DFT results

the reaction N(CH3)2* + NH3* → HN(CH3)2* + NH2* on W(110) by RPBE//rev-vdW-DF2 => ETS − EIS, with the reactants adsorbed separately as the initial state 0.70 eV
N substituting for O in a stack of amorphous HfO2 sandwiched between TaN(001) electrodes, with 4.8 nm⁻² of excess O, 2.1 Å from the electrode's outer plane at interface 1, at a site bonded to 2 Hf + 1 Ta, 8.0×10¹³ per cm² by r2SCAN (remark: one site in one model; includes a wider rearrangement of the stack; not checked against measurements) => defect formation energy at the electrode Fermi level, referenced to N2 and O2 molecules 3.00 eV